bare (101) surface of anatase TiO₂, ordered monolayer of the carboxylic acid C9H18O2 (R-COOH → RCOO* + H*, R = octyl, H* on a surface anion)
functional: optB88-vdW on rev-vdW-DF2 geometries
remark: this kind of calculation missed its lab check; at one density or more, protons moved, so the layer isn't quite the equation's product
most stable coverage by energy per molecule (among 2.58, 3.45 and 5.17): 2.58 molecules/nm²

pristine TiN (100) facet, C atom (bonded to 4 C) of intact adsorbed tBuCOOH, coverage 0.86 per nm²
functional: r²SCAN on r²SCAN+rVV10 geometries
remark: at best metastable, as a reacted form is lower
ground-state Bader charge of C: 0.08 e

Al₃Pd₂ [P-3m1, trigonal], vacancy-mediated Al self-diffusion jump, 3.05 Å jump with fractional vector 0.33, 0.67, -0.35, from the 1a Al site to the 2d Al site
functional: r²SCAN + a wind-force scattering model
remark: this method missed its lab check; its sign is often wrong in transition metals
electron-wind coefficient K = Z*_wind ρ for current along the jump (negative for a push along the electron flow): -91 μΩ-cm
electromigration wind coefficient K, ρ × Z*_wind, with j ∥ c (negative = force in the direction of electron flow): -79 μΩ-cm
electron wind force coefficient K, ρZ*_wind, for I ⊥ c axis (negative if the atom is driven along the electron flow): -98 μΩ-cm

gas-phase reaction RhCp(CO)2 + NH3 → Rh(NH2)(CO)2 + CpH
functional: transition-state theory on ωB97M-V//PBE0-D3(BJ)
remark: not checked against measurements; the saddle lies below the separated products; the barrier from the reactants' complex may be much higher
log10 of the effective first-order rate constant in s⁻¹ for 100 Pa of coreactant at 200 °C: -12.7
log10 of the effective first-order rate constant in s⁻¹ for 100 Pa of coreactant at 300 °C: -10.1
log10 of the effective first-order rate constant in s⁻¹ for 100 Pa of coreactant at 400 °C: -8.2

pristine RuAl (110) facet, surface Ru atom (bonded to H, 6 Al and 4 Ru, and to C of the adsorbate; level with the adsorbate-free surface's top heavy atom) beside reacted SiMe3(NHSiMe3) (split into C5H16NSi2 (on Ru) and CH3 (on Ru)), coverage 1.00 per nm²
functional: r²SCAN on r²SCAN+rVV10 geometries
remark: other products may be lower
ground-state Bader charge of Ru: -1.65 e
Ru Bader charge (core-hole state, incl. hole charge): -1.52 e

interstitial H in a non-crystalline In-Ga-Zn mixed oxide (In:Ga:Zn = 1:4:1 by moles of metal), 174-atom sample no. 8
functional: DD-PBE0
remark: a learned potential made the glass; not checked against measurements
(+1/-1) transition level below the conduction band minimum (most stable site for each charge state, hydride only for charge -1): -0.08 eV
E_c − E(+1/-1), lowest-energy site for each charge state: 0.18 eV

fcc iridium (111) surface beneath a thin melt-quenched layer of SiC, layer of 45 atoms per nm², mean of 2 samples, 102 Å² surface cell
functional: r²SCAN + Boltzmann transport
remark: this method missed its lab check; a learned potential made the layer
non-specularity 1 − p of electron scattering (0 if specular): 0.742
excess resistivity × film thickness per surface, thick-film limit: 4.35 μΩ cm nm

gaseous InMeF2, name: difluoro(methyl)indium
functional: binary-encounter-Bethe (BEB) theory on Hartree-Fock orbitals with an ωB97M-V threshold
remark: not checked against measurements
total electron ionization (EI) cross-section maximum: 8.08 Å²
electron energy at the ionization cross section maximum: 104 eV

Si–Co pair (neutral atoms, isolated), lowest electronic state found, head-on collision, by centre-of-mass energy
functional: scalar-relativistic PBE0
remark: not checked against measurements
minimum approach distance at an energy of 1 eV: 1.595 angstrom
minimum approach distance at an energy of 3 eV: 1.508 angstrom
minimum approach distance at an energy of 10 eV: 1.330 angstrom
minimum approach distance at an energy of 30 eV: 1.114 angstrom
minimum approach distance at an energy of 100 eV: 0.877 angstrom
minimum approach distance at an energy of 300 eV: 0.671 angstrom

ZrO₂:Sr (3.12 cat%) in the monoclinic P21/c phase with compensating V_O on 1.56% of sites, clamped to the polar phase's (001) plane at +1% biaxial strain, in its own lowest orientation, one quasi-random Zr31SrO63 cell
functional: r²SCAN+rVV10
effective coordination number (ECN) of Sr: 5.8
average bond length of Sr: 2.408 angstrom
effective coordination number (ECN) of Zr: 6.6
average bond length of Zr: 2.146 angstrom
effective coordination number (ECN) of O: 3.4
average bond length of O: 2.149 angstrom

Mo_5 cluster adsorbed on Ta(110), lowest heaped or upright form
functional: r²SCAN+rVV10
minimum intra-cluster Mo-Mo bond length: 2.33 angstrom
shortest adsorbate–Ta(surface) distance: 2.48 angstrom
total Bader charge of the cluster: -1.33 e
total Hirshfeld spin moment of the cluster: 0.0 μ_B
adhesion energy relative to the free cluster frozen in its supported geometry (positive = bound): 17.88 eV

3C-SiC [F-43m], Zn on Si's site, neutral, 2 unpaired electrons, 1e20 defects/cm³
functional: HSE06 (partly with r²SCAN force constants) + T-matrix and Boltzmann transport
remark: the same calculation in r2SCAN missed its lab check; leaves out scattering by the defect's spin or reorientation; rough, as its spin state depends on the k-points
mean phonon-defect scattering rate τ⁻¹ at 2 THz from the mass perturbation V_M alone: 0.13 ns⁻¹
mean phonon-defect scattering rate τ⁻¹ at 3 THz from the mass perturbation V_M alone: 0.81 ns⁻¹
mean phonon-defect scattering rate τ⁻¹ at 4 THz from the mass perturbation V_M alone: 3.6 ns⁻¹
mean phonon-defect scattering rate τ⁻¹ at 6 THz from the mass perturbation V_M alone: 56 ns⁻¹
mean phonon-defect scattering rate τ⁻¹ at 8 THz from the mass perturbation V_M alone: 120 ns⁻¹
mean phonon-defect scattering rate τ⁻¹ at 12 THz from the mass perturbation V_M alone: 47 ns⁻¹

adsorbate-free Rh (111) facet, surface Rh atom (bonded to 9 Rh, and to Ta of the adsorbate; level with the adsorbate-free surface's top heavy atom) beside intact adsorbed TaF5, coverage 1.01 per nm²
functional: PBEsol ΔSCF on r²SCAN+rVV10 geometries
remark: its lab check passed, but had no case like this
Rh 3d5/2 core-electron binding energy (CEBE) from E_F on a scale anchored to one measured line: 306.80 eV
XPS chemical shift of Rh 3d5/2 from the substrate component: -0.42 eV

CH₂CCH* → CHCCH* + H* step on the Si-terminated PtSi(011) slab (axes b < a < c)
functional: RPBE//rev-vdW-DF2
E_a from the adsorbed reactant: 1.15 eV

bare W(110), Mo(CO)6 adsorbed on a full inhibitor layer of 3-hexyne (bound by hexyne → C6H9* + ½ H2; 3.4 per nm²), less one molecule per cell,, 1.48 nm² cell, gas at 10 Pa
functional: transition-state theory on rev-vdW-DF2//r²SCAN+rVV10
remark: not checked against measurements; the adsorbed molecule has taken so much charge that it has all but reacted; with estimated vibrations
log10 θ_eq of the intact molecule at 250 °C, neglecting reactions: 0.0

bare Si(100), with buckled dimers (p(2×2)), I atom (bonded to Si; one of 3 alike) of intact adsorbed SiI4, coverage 0.85 per nm²
functional: PBEsol ΔSCF on r²SCAN+rVV10 geometries
remark: not checked against measurements; at best metastable, as a reacted form is lower; less sure, as electrons probably drifted into a level that the hole pulls down
I 3d5/2 binding energy shift relative to I bonded to Si in gas-phase SiI₄: -1.34 eV

a-In–Ga–Zn–O with cation ratio In:Ga:Zn = 5:1:3, O atom (bonded to 4 In; 3.08 Å from the defect) at interstitial H (charge -1; as a hydroxyl; nearest metals In at 2.5 Å, In at 2.6 Å, In at 2.6 Å, In at 2.7 Å and Zn at 3.4 Å)
functional: DFT-r2SCAN
remark: such values missed their lab check; a learned potential made the glass; it may ionize in a larger cell; metals trap two of the electrons, and in HSE06 such forms are almost never as stable as charge +1; includes a lasting rearrangement of the glass
NQCC C_Q for ¹⁷O: 2.72 MHz
EFG tensor asymmetry: 0.09

a free-standing (101) film of 8 cation layers cut from polar orthorhombic (Pca21) ZrO2, polar axis c, with 3 NH3 taken up on each face per 37 Å² cell
functional: r²SCAN+rVV10
remark: not checked against measurements; it may have no barrier to the lower form; only metastable
mean bond distance to the cations for 2-coordinate NH₂ on the negatively polarised face: 2.31 angstrom
average Bader charge q_B of NH₂ bridging 2 cations on the negatively polarised face: -0.64 e
average length of the bond from NH₃ to its 1 coordinating metal ion at the negative polar termination: 2.40 angstrom
mean Bader charge of NH₃ ligands bound to 1 cation on the face at the negative end of the polarization: 0.05 e
average bond length of 2-fold coordinated O at the negative polar surface: 2.00 angstrom
average Bader charge of O bonded to 2 cations at the negative polar face: -1.27 e

layered hexagonal (held flat) Al0.67Sc0.33N with Ga on 8.33% of the cation sites, stress-free, one quasi-random Al28Sc16Ga4N48 cell
functional: HSE06 on r²SCAN+rVV10 geometries
remark: this method missed its lab check
calculated E_g (counting any defect levels): 2.83 eV

zinc-blende GaP, Ga interstitial (Gaᵢ), in its lowest form at each charge
functional: DFT-r2SCAN
remark: one charge would lose its carrier to a band; not checked against measurements
(3+/2+) thermodynamic transition level above the valence band edge: -0.07 eV
pressure coefficient of the (+3/+2) charge transition level with respect to the valence band edge: -14 meV/GPa
pressure coefficient of E_C − ε(+3/+2): -5 meV/GPa

non-crystalline In-Zn oxide of metal composition In:Zn = 1:1, O atom (bonded to 3 In and 1 Zn; 3.78 Å from the defect) at interstitial H (charge -1; as H on metal; nearest metals In at 1.8 Å, In at 2.0 Å, In at 2.9 Å, In at 2.9 Å and In at 3.0 Å)
functional: DFT-r2SCAN
remark: not checked against measurements; a learned potential made the glass; usually not the lowest form at this charge; without the cell's charged background, about 0.2 eV higher per unit of positive charge; with the core hole its sign may differ
initial-state oxygen 1s core-electron binding energy minus its mean value in the film without defects: -0.42 eV
initial-state O 1s core-level shift (CLS) from the same atom's binding energy in the pristine structure: -0.24 eV

gas-phase reaction SiCl(CH3)3 + Si(NH2)3 → Si(CH3)3 + SiCl(NH2)3, second reactant: a molecular model of a K centre, which is a threefold Si with an unpaired electron; surface modeled: silicon nitride
functional: r²SCAN-D4//ωB97X-D3(BJ)
remark: not checked against measurements
doublet TS enthalpy relative to isolated reactants (T = 298 K): 44.2 kJ mol⁻¹

rock salt Al0.67Sc0.33N with Mg on 8.33% of the cation sites and O on 8.33% of the anion sites, stress-free, one quasi-random Al28Sc16Mg4N44O4 cell
functional: r²SCAN+rVV10
Bader charge of Al (average): 2.52 e
Bader charge of Sc (average): 1.90 e
Bader charge of Mg (average): 1.72 e
Bader charge of O (average): -1.64 e
Bader charge of N (average): -2.30 e

amorphous In-Ga-Zn oxide (In:Ga:Zn = 1:2:1), Ga atom (bonded to 4 O at 1.81 to 1.89 Å) (the 3rd highest in coupling of 3 such), defect-free, quenched sample 4
functional: DFT-r2SCAN
remark: such values missed their lab check; a learned potential made the glass
quadrupole interaction constant C_Q of the ⁷¹Ga nucleus: -14.2 MHz
EFG tensor asymmetry: 0.66